Simulation summary

crystal  system  theory  remark  result
pristine surface of amorphous InGaZnO₄  F atom (bonded to C; F-C 1.35 Å; one of 5 alike) of intact adsorbed hexafluorobutadiene, adsorbed at an areal density of 0.86/nm²  r²SCAN ΔSCF on r²SCAN+rVV10 geometries  not checked against measurements; one small patch, and a learned potential made the glass; a bond of the surface opens  ΔEb(F 1s) relative to the C-bound F site in an isolated C₄F₆ molecule (1.31 Å from its non-H neighbor) -2.27 eV; initial-state part of the F 1s shift (relative to F bonded to C in gaseous C4F6, 1.31 Å from its heavy neighbour) -1.08 eV; final-state (screening) part of the F 1s shift (relative to F bonded to C in gaseous C4F6, 1.31 Å from its heavy neighbour) -1.19 eV
amorphous Al₂O₃ with a surface OH density of 7.2 nm⁻²  F atom (bonded to Hf, and to Al of the surface) of intact adsorbed HfF4, adsorbed at an areal density of 0.90/nm²  PBEsol ΔSCF on r²SCAN+rVV10 geometries  not checked against measurements; one small patch, and a learned potential made the glass; the surface is metastable, as it has a lower form; a bond of the surface opens  ΔEB(F 1s) relative to Hf-bonded F in HfF₄ gas -2.42 eV
distorted cubic TaN(100) without adsorbates  F atom (bonded to Mo, and to Ta of the surface; one of 4 alike) of intact adsorbed MoF6, adsorbed at an areal density of 0.65/nm²  PBEsol ΔSCF on r²SCAN+rVV10 geometries  not checked against measurements; the thin slab distorts; the surface is metastable, as it has a lower form; the slab is probably too thin, so it may be 0.4 eV off; at best metastable, as a reacted form is lower  ΔBE(F 1s) vs. F bonded to Mo in MoF₆(g) (adsorbate-free surface work function Φ added) -4.72 eV
(111) surface of iridium with 25% of its fcc hollows occupied by oxygen in a 2×2 superstructure  F atom (bonded to B; one of 2 alike) of intact adsorbed BF3, adsorbed at an areal density of 0.98/nm²  RPBE ΔSCF on r²SCAN+rVV10 geometries  not checked against measurements; a bond of the surface opens  ΔBE(F 1s) vs. F bonded to B in BF₃(g) (adsorbate-free surface work function Φ added) -4.46 eV